We ran r2SCAN+rVV10 on VIr₃(110) [Pm3̄m] deposited on Mo(110) [Im3̄m] and found that its W_sep is 5.69 J/m^2, its shortest nearest-neighbor distance across the interface is 2.51 Å and its work function difference (VIr₃ minus Mo) is 0.01 eV.